Simulation summary

organosilicate glass (SiCOH) with CH2 as a quarter of its bridges (modelled as Si32C16O48H32), reaction Si-C + HF → Si-F + H-C of one molecule with one Si-C bond, at one 1.85 Å bond picked for a low transition state, with the attacked Si bonded to 2 O and 2 C, and the leaving C to 2 H and 2 Si at angles of 107°, 108° and 120° to the bond by rev-vdW-DF2 on r2SCAN+rVV10 geometries (remark: barely checked against measurements; the glass is a bond-switching model; probably about 0.2 eV too low, to judge by coupled cluster on molecules) -> transition-state energy relative to the gas-phase molecule and pristine glass 1.13 eV, activation energy Ea from the lowest-energy pre-reaction state at the bond 1.59 eV
amorphous HfO2 surface with an OH density of 6.7 nm⁻², reaction O-H* + HfCp2Cl2 → O-Hf(C5H5)2Cl* + HCl (HfCp2Cl2 = dichlorobis(cyclopentadienyl)hafnium) at a full inhibitor layer of aniline (bound by aniline + OH* → C6H6N* + H2O; 4.2 per nm²), 1.19 nm² cell by rev-vdW-DF2//r2SCAN+rVV10 (remark: not checked against measurements; from a constrained structure, not a true saddle; one patch of a glass that a learned potential made) -> ETS − E(separated reactants) 4.11 eV, reaction barrier from the adsorbed state 4.74 eV, shift of the transition-state energy by the inhibitor, inhibited less uninhibited surface, each at its best site 4.45 eV
amorphous Al2O3 surface with an OH density of 7.2 nm⁻², reaction O-H* + MoO2Cl2 → O-MoO2Cl* + HCl at a full inhibitor layer of CF3COOH (bound by CF3COOH + OH* → C2O2F3* + H2O; 3.6 per nm²), 1.11 nm² cell by r2SCAN+rVV10 (remark: not checked against measurements; an unconfirmed saddle; one patch of a glass that a learned potential made; the slab has a lower form) -> ETS − E(separated reactants) 0.68 eV, reaction barrier from the adsorbed state 1.47 eV
Si-H-terminated α-cristobalite SiO2(101) (4.9 groups/nm²), reaction Si-H* + SiMe3(NMe2) → Si-NMe2* + SiHMe3 (SiMe3(NMe2) = (dimethylamino)trimethylsilane), 1.63 nm² cell by ωB97M-V//r2SCAN+rVV10 with a CCSD(T) cluster correction (remark: r2SCAN+rVV10 missed its lab check on barriers) -> ETS − E(separated reactants) 1.05 eV
Ru(0001) (clean surface), reaction HfCl4 → HfCl3* + Cl* at a full inhibitor layer of ethanol (bound by EtOH → C2H5O* + ½ H2; 5.7 per nm²), less one molecule per cell,, 1.57 nm² cell by r2SCAN+rVV10 (remark: not checked against measurements; a higher saddle may lie on the way; an unconfirmed saddle; the inhibitors move aside, over an unknown barrier) -> ETS − E(separated reactants) -2.92 eV, shift of the transition-state energy by the inhibitor, inhibited less uninhibited surface, each at its best site -0.10 eV
bare W(110), reaction MoOCl4 → MoOCl3* + Cl* at a full inhibitor layer of butanethiol (bound by BuSH → C4H9* + S* + ½ H2; 2.7 per nm²), less one molecule per cell,, 1.48 nm² cell by r2SCAN+rVV10 (remark: not checked against measurements) -> ETS − E(separated reactants) -4.98 eV, reaction barrier from the adsorbed state 0.09 eV
amorphous Si3N4 with 4.3 NH2 and 4.3 NH per nm², reaction N-H* + HfCp(NMe2)3 → N-Hf(C5H5)(NMe2)2* + HNMe2 (HfCp(NMe2)3 = (cyclopentadienyl)tris(dimethylamido)hafnium) at a full inhibitor layer of benzenethiol (bound by PhSH + NH2* → C6H5S* + NH3; 3.4 per nm²), less one molecule per cell,, 1.16 nm² cell by r2SCAN+rVV10 (remark: not checked against measurements; its edge-sharing tetrahedra may be unusually reactive; one patch of a glass that a learned potential made; the slab has a lower form) -> ETS − E(separated reactants) 0.81 eV, reaction barrier from the adsorbed state 1.68 eV, shift of the transition-state energy by the inhibitor, inhibited less uninhibited surface, each at its best site 1.29 eV, E(adsorbed products) − E(separated reactants) 0.71 eV, overall energy change of reaction from isolated reactants to isolated products 0.18 eV
bare Co(0001), reaction [C2H3O2]* + MoCl5 → Cl* + [C2H3O2]MoCl4* at a full inhibitor layer of acetic acid (bound by AcOH → C2H3O2* + ½ H2; 6.8 per nm²), 1.47 nm² cell by r2SCAN+rVV10 (remark: not checked against measurements; an unconfirmed saddle) -> ETS − E(separated reactants) 0.02 eV
AlN(0001), with NH2 on three in four of the top Al atoms and NH3 on the rest, reaction N-H* + MoO2Cl2 → N-MoOCl2(OH)*, 1.00 nm² cell by optB88-vdW//r2SCAN+rVV10 (remark: r2SCAN+rVV10 missed its lab check on barriers; a higher saddle may lie on the way; other bonds change too; the polar slab has an unscreened field) -> ETS − E(separated reactants) -0.35 eV
hydroxylated ZrO2(-111) in the monoclinic phase, with 4.5 bridging OH/nm², reaction O-H* + butanal → O-(butanal·H)*, 1.33 nm² cell by r2SCAN+rVV10 (remark: this method missed its lab check on barriers) -> ETS − E(separated reactants) -0.61 eV
Mo(110) (clean surface), reaction Mo(CO)6 → Mo(CO)5* + CO* at a full inhibitor layer of methanethiol (bound by MeSH → CH3S* + ½ H2; 7.8 per nm²), 1.54 nm² cell by rev-vdW-DF2//r2SCAN+rVV10 (remark: not checked against measurements; from a constrained structure, not a true saddle) -> ETS − E(separated reactants) 0.84 eV, reaction barrier from the adsorbed state 1.22 eV, shift of the transition-state energy by the inhibitor, inhibited less uninhibited surface, each at its best site 5.47 eV
bare TiN(100) surface, reaction Ru(chd)(CO)3 → C9H7O3Ru* + H* (by C-H scission, on the surface's metal atoms; Ru(chd)(CO)3 = tricarbonyl(1,3-cyclohexadiene)ruthenium) at a full inhibitor layer of butanal (bound by butanal → C4H7O* + ½ H2; 5.6 per nm²), less one molecule per cell,, 1.78 nm² cell by optB88-vdW//r2SCAN+rVV10 (remark: not checked against measurements; its electronic state is in doubt) -> ETS − E(separated reactants) 1.47 eV, reaction barrier from the adsorbed state 2.23 eV, shift of the transition-state energy by the inhibitor, inhibited less uninhibited surface, each at its best site 1.63 eV
bare silicon (001) wafer surface, 2×1 reconstructed, reaction AsH3(g) → AsH2* + H* (dissociative adsorption; AsH2 goes to the Si atom and H to the Sb atom) at the two atoms of one dimer (bare Si and bare Sb), 2.36 nm² cell by HSE06-D3(BJ)//r2SCAN+rVV10 (remark: r2SCAN+rVV10 missed its lab check on barriers; a barrierless path may exist; a lower path may exist; its electronic state is in doubt) -> saddle-point energy relative to the separated reactants 0.20 eV, reverse barrier 1.09 eV
amorphous WO3 surface bearing 4.1 OH groups per square nanometer, a model of the native oxide on W metal, reaction O-H* + Hf(NMe2)4 → O-Hf(NMe2)3* + HNMe2 (Hf(NMe2)4 = tetrakis(dimethylamido)hafnium) at a full inhibitor layer of trimethoxy(propyl)silane (bound by Si(nPr)(OMe)3 + H* → SiC5H13O2* + CH4O; 2.0 per nm²), less one molecule per cell,, 1.46 nm² cell by r2SCAN+rVV10 (remark: not checked against measurements; from a constrained structure, not a true saddle; one patch of a glass that a learned potential made) -> ETS − E(separated reactants) -0.71 eV, reaction barrier from the adsorbed state 0.37 eV, shift of the transition-state energy by the inhibitor, inhibited less uninhibited surface, each at its best site 0.69 eV
wurtzite CoO(0001) with 5.7 bridging OH per nm² (a model of cobalt's native oxide), reaction Ru(EtCp)2 → C14H17Ru* + H* (by C-H scission, and then H2O leaves to the gas; Ru(EtCp)2 = bis(ethylcyclopentadienyl)ruthenium) at a full inhibitor layer of acetylacetone (enol) (bound by Hacac + OH* → C5H7O2* + H2O; 2.8 per nm²), 1.40 nm² cell by optB88-vdW//r2SCAN+rVV10 (remark: not checked against measurements; from a constrained structure, not a true saddle; other bonds change too; the highest top is that of the by-product's leaving; the true top may be higher; this method nearly closes the oxide's gap) -> ETS − E(separated reactants) 2.13 eV, reaction barrier from the adsorbed state 3.14 eV, energy of an earlier top, at which the bonds change (relative to the separated reactants) 1.45 eV
phosphosilicate glass (P/Si molar ratio 0.125, simulated as Si32P4O74), reaction Si-O + HBr → Si-Br + H-O of one molecule with one Si-O bond, mean over 3 typical bonds by r2SCAN+rVV10 (remark: barely checked against measurements; the glass is a bond-switching model; probably about 0.2 eV too low, to judge by coupled cluster on molecules; at some sites the attacked bond doesn't fully break) -> transition-state energy relative to the gas-phase molecule and pristine glass 1.83 eV, activation energy Ea from the lowest-energy pre-reaction state at the bond 1.71 eV
amorphous SiOC (9 at.% C, no H, modeled as Si42C10O64), reaction Si-C + HF → Si-F + H-C of one molecule with one Si-C bond, at one 1.89 Å bond picked as typical, with the attacked Si bonded to 2 O and 2 C, and the leaving C to 4 Si at angles of 84°, 103° and 112° to the bond by PBE0-D3(BJ) on r2SCAN+rVV10 geometries (remark: barely checked against measurements; the glass is a bond-switching model; probably about 0.2 eV too low, to judge by coupled cluster on molecules) -> transition-state energy relative to the gas-phase molecule and pristine glass 2.31 eV, activation energy Ea from the lowest-energy pre-reaction state at the bond 2.04 eV
amorphous Si4O5N2, reaction Si-O + HF → Si-F + H-O of one molecule with one Si-O bond, mean over 3 typical bonds by r2SCAN+rVV10 (remark: barely checked against measurements; a learned potential made the glass; probably about 0.2 eV too low, to judge by coupled cluster on molecules; at some sites the attacked bond doesn't fully break; at some sites a higher saddle may lie on the way) -> transition-state energy relative to the gas-phase molecule and pristine glass 1.03 eV, activation energy Ea from the lowest-energy pre-reaction state at the bond 1.49 eV
low-k organosilicate glass (SiCOH) with a 1:1 CH3:Si ratio (Si22C22O33H66 supercell), reaction Si-CH3 + HCl → Si-Cl + CH4 of one molecule with one Si-CH3 bond, lowest found in a search over such bonds by PBE0-D3(BJ) on r2SCAN+rVV10 geometries (remark: barely checked against measurements; the glass is a bond-switching model; probably about 0.2 eV too low, to judge by coupled cluster on molecules) -> transition-state energy relative to the gas-phase molecule and pristine glass 1.25 eV
silicon-rich hydrogenated amorphous silicon nitride (SiN:H) with 13% H (modelled as Si52N56H16), reaction Si-Si + H2O → Si-OH + H-Si of one molecule with one Si-Si bond, mean over 3 typical bonds by PBE0-D3(BJ) on r2SCAN+rVV10 geometries (remark: barely checked against measurements; the glass is a bond-switching model; probably about 0.2 eV too low, to judge by coupled cluster on molecules; many such bonds gave no path; at some sites the attacked bond doesn't fully break) -> transition-state energy relative to the gas-phase molecule and pristine glass 1.65 eV, activation energy Ea from the lowest-energy pre-reaction state at the bond 1.62 eV
Si(100)-(2×1):H with one H per dimer atom, reaction Si-H* + RuCp2 → Si-Ru(C5H5)* + CpH (RuCp2 = bis(cyclopentadienyl)ruthenium), 1.18 nm² cell by HSE06-D3(BJ)//r2SCAN+rVV10 with a ωB97M-V cluster correction (remark: r2SCAN+rVV10 missed its lab check on barriers) -> ETS − E(separated reactants) 1.40 eV
amorphous SiBCN with 8% H (modelled as Si28B24N54C8H10), reaction B-C + H2 → B-H + H-C of one molecule with one B-C bond, at one 1.57 Å bond picked as typical, with the attacked B bonded to 2 N and 1 C, and the leaving C to 2 B and 2 Si at angles of 108°, 113° and 114° to the bond by r2SCAN on r2SCAN+rVV10 geometries (remark: barely checked against measurements; the glass is a bond-switching model; other bonds change too; this glass's gap and easiest reactions may be those of defects; probably about 0.2 eV too low, to judge by coupled cluster on molecules) -> transition-state energy relative to the gas-phase molecule and pristine glass 2.06 eV, activation energy Ea from the lowest-energy pre-reaction state at the bond 1.57 eV
amorphous porous organosilicate (SiCOH) with a 2:3 molar ratio of methyl groups to silicon (Si27C18O45H54 structural model), reaction Si-O + H2O → Si-OH + H-O of one molecule with one Si-O bond, at one 1.62 Å bond picked as typical, with the attacked Si bonded to 3 O and 1 C, and the leaving O to 2 Si at an angle of 141° to the bond by r2SCAN on r2SCAN+rVV10 geometries (remark: barely checked against measurements; the glass is a bond-switching model; probably about 0.2 eV too low, to judge by coupled cluster on molecules) -> transition-state energy relative to the gas-phase molecule and pristine glass 1.49 eV, activation energy Ea from the lowest-energy pre-reaction state at the bond 1.75 eV
amorphous MoO3 with 4.1 × 10¹⁴ OH/cm² (model of Mo native oxide), reaction [C2H5O]* + MoCl5 → Cl* + [C2H5O]MoCl4 at a full inhibitor layer of ethanol (bound by EtOH + OH* → C2H5O* + H2O; 3.4 per nm²), 1.46 nm² cell by optB88-vdW//r2SCAN+rVV10 (remark: not checked against measurements; from a constrained structure, not a true saddle; one patch of a glass that a learned potential made; the products lie above the transition state) -> ETS − E(separated reactants) -0.93 eV